{"formula": "an adlayer of C6H6 on Si-terminated hexagonal MoSi2(10-11)", "case": "1.07 nm² cell", "xc": "optB88-vdW//rev-vdW-DF2", "remark": "not checked against measurements; a wider cell binds a lone adsorbate more strongly", "mean adsorption energy per adsorbate (negative if bound) (0.9 per nm²) [eV]": 0.01}
{"formula": "an adlayer of CH3 on N-terminated ε-TaN(10-11)", "case": "1.12 nm² cell", "xc": "rev-vdW-DF2", "remark": "not checked against measurements; at best metastable in rev-vdW-DF2; a forced packing, past saturation", "mean adsorption energy per adsorbate (negative if bound) (14.3 per nm²) [eV]": -0.92}
{"formula": "AlF* on Ru(0001)", "case": "A = 1.02 nm²", "xc": "r2SCAN+rVV10//rev-vdW-DF2", "remark": "not checked against measurements; lies above a mixture of thinner and denser layers in rev-vdW-DF2", "mean adsorption energy per adsorbate (negative if bound) (3.9 per nm²) [eV]": -3.83, "mean adsorption energy per adsorbate (negative if bound) (5.9 per nm²) [eV]": -3.77, "mean adsorption energy per adsorbate (negative if bound) (9.8 per nm²) [eV]": -3.85}
{"formula": "CO* on Mo(321)", "case": "A = 1.11 nm²", "xc": "rev-vdW-DF2", "remark": "the surface itself rearranges; at best metastable in rev-vdW-DF2; a forced packing, past saturation; may be far too high, as forms that rebuild the surface were set aside", "mean adsorption energy per adsorbate (negative if bound) (19.8 per nm²) [eV]": -1.01}
{"formula": "an adlayer of C6H6 on Si/Ti-terminated C54-TiSi2(131) (axes a < b < c)", "case": "1.11 nm² cell", "xc": "r2SCAN+rVV10//rev-vdW-DF2", "remark": "not checked against measurements", "mean adsorption energy per adsorbate (negative if bound) (0.9 per nm²) [eV]": -1.47, "mean adsorption energy per adsorbate (negative if bound) (1.8 per nm²) [eV]": -1.17, "mean adsorption energy per adsorbate (negative if bound) (2.7 per nm²) [eV]": -1.03}
{"formula": "overlayer of CO on Si-terminated CoSi2(111)", "case": "A = 1.12 nm²", "xc": "rev-vdW-DF2", "remark": "not checked against measurements", "mean adsorption energy per adsorbate (negative if bound) (0.9 per nm²) [eV]": -1.53, "mean adsorption energy per adsorbate (negative if bound) (3.6 per nm²) [eV]": -1.34, "mean adsorption energy per adsorbate (negative if bound) (5.4 per nm²) [eV]": -1.18, "mean adsorption energy per adsorbate (negative if bound) (8.1 per nm²) [eV]": -0.94, "mean adsorption energy per adsorbate (negative if bound) (9.9 per nm²) [eV]": -0.84, "mean adsorption energy per adsorbate (negative if bound) (11.7 per nm²) [eV]": -0.77}
{"formula": "an adlayer of AlF on Rh(211)", "case": "1.07 nm² cell", "xc": "RPBE//rev-vdW-DF2", "remark": "not checked against measurements; the surface itself rearranges", "mean adsorption energy per adsorbate (negative if bound) (16.9 per nm²) [eV]": -2.76}
{"formula": "adlayer of iPr-dad on Ni(111)", "case": "1.32 nm² cell, iPr-dad: 1,4-diisopropyl-1,4-diazabutadiene", "xc": "r2SCAN+rVV10//rev-vdW-DF2", "remark": "not checked against measurements; a forced packing, past saturation; its magnetic state may differ from rev-vdW-DF2's", "mean adsorption energy per adsorbate (negative if bound) (3.0 per nm²) [eV]": -1.24}
{"formula": "CH3* on W(110)", "case": "A = 1.14 nm²", "xc": "RPBE//rev-vdW-DF2", "mean adsorption energy per adsorbate (negative if bound) (12.3 per nm²) [eV]": -0.98}
{"formula": "(110) facet of CoAl, Al/Co-terminated, with adsorbed AlF", "case": "A = 0.91 nm²", "xc": "RPBE//rev-vdW-DF2", "remark": "not checked against measurements; lies above a mixture of thinner and denser layers in rev-vdW-DF2; the program warned about an electronic state", "mean adsorption energy per adsorbate (negative if bound) (4.4 per nm²) [eV]": -2.49}
{"formula": "(110) facet of IrAl, Al/Ir-terminated, with adsorbed NH3", "case": "A = 1.02 nm²", "xc": "rev-vdW-DF2", "remark": "not checked against measurements", "mean adsorption energy per adsorbate (negative if bound) (1.0 per nm²) [eV]": -0.93, "mean adsorption energy per adsorbate (negative if bound) (2.0 per nm²) [eV]": -0.86, "mean adsorption energy per adsorbate (negative if bound) (2.9 per nm²) [eV]": -0.78, "mean adsorption energy per adsorbate (negative if bound) (3.9 per nm²) [eV]": -0.73, "mean adsorption energy per adsorbate (negative if bound) (4.9 per nm²) [eV]": -0.64, "mean adsorption energy per adsorbate (negative if bound) (5.9 per nm²) [eV]": -0.55}
{"formula": "adlayer of dmbd on Al-terminated RuAl(100)", "case": "1.61 nm² cell, dmbd: 2,3-dimethylbutadiene", "xc": "RPBE//rev-vdW-DF2", "remark": "not checked against measurements; a forced packing, past saturation; lies above a mixture of thinner and denser layers in rev-vdW-DF2", "mean adsorption energy per adsorbate (negative if bound) (3.1 per nm²) [eV]": 0.17}
{"formula": "layer of adsorbed NO on Si-terminated TiSi(210) (lattice parameters b < c < a)", "case": "A = 0.97 nm²", "xc": "optB88-vdW//rev-vdW-DF2", "remark": "not checked against measurements; at best metastable in rev-vdW-DF2", "mean adsorption energy per adsorbate (negative if bound) (5.1 per nm²) [eV]": -2.98, "mean adsorption energy per adsorbate (negative if bound) (6.2 per nm²) [eV]": -2.81}
{"formula": "adlayer of PF3 on Si-terminated IrSi(011) (axes b < a < c)", "case": "A = 1.57 nm²", "xc": "optB88-vdW//rev-vdW-DF2", "remark": "not checked against measurements; the surface itself rearranges; at best metastable in rev-vdW-DF2; a forced packing, past saturation; lies above a mixture of thinner and denser layers in rev-vdW-DF2", "mean adsorption energy per adsorbate (negative if bound) (5.7 per nm²) [eV]": -0.82}
{"formula": "overlayer of CH3 on Si-terminated NbSi2(10-12)", "case": "A = 1.53 nm²", "xc": "r2SCAN+rVV10//rev-vdW-DF2", "remark": "not checked against measurements; the surface itself rearranges; may be far too high, as forms that rebuild the surface were set aside", "mean adsorption energy per adsorbate (negative if bound) (9.8 per nm²) [eV]": -1.96}
{"formula": "an adlayer of vtms on Al-terminated θ-CuAl2(001)", "case": "1.83 nm² cell, vtms: vinyltrimethylsilane, SiC5H12", "xc": "r2SCAN+rVV10//rev-vdW-DF2", "remark": "not checked against measurements", "mean adsorption energy per adsorbate (negative if bound) (0.5 per nm²) [eV]": -1.66, "mean adsorption energy per adsorbate (negative if bound) (1.1 per nm²) [eV]": -1.71, "mean adsorption energy per adsorbate (negative if bound) (1.6 per nm²) [eV]": -1.73, "mean adsorption energy per adsorbate (negative if bound) (2.2 per nm²) [eV]": -1.73, "mean adsorption energy per adsorbate (negative if bound) (2.7 per nm²) [eV]": -1.70}